Calculated properties

Crystal & Case & Functional & Remark & Log10 of the equilibrium fractional coverage by the intact molecule, ignoring reactions (250 °C) \\
\hline
clean TiN(100) surface & bis(ethylcyclopentadienyl)ruthenium adsorbed on a full inhibitor layer of imidazole (bound by imidazole → C3H3N2* + ½ H2; 3.9 per nm²), less one molecule per cell,, 1.78 nm² supercell, gas pressure 10 Pa & transition-state theory on r2SCAN+rVV10 & not checked against measurements; the inhibitors move aside, over an unknown barrier; with estimated vibrations & -0.1 \\
a-SiO2 with 4.1 F/nm² & (1-ethyl-1,4-cyclohexadiene)(ethylbenzene)ruthenium adsorbed, 1.45 nm² supercell, gas pressure 10 Pa & transition-state theory on optB88-vdW//r2SCAN+rVV10 & not checked against measurements; crowded by its periodic images; one patch of a glass that a learned potential made; the slab has a lower form & -4.1 \\